Calculated properties

crystal & symmetry & method & magnetization M [μB per atom] \\
\hline
Co1 Mo1 Pt2 & Cmcm & DFT (PBEsol) & 0.2 \\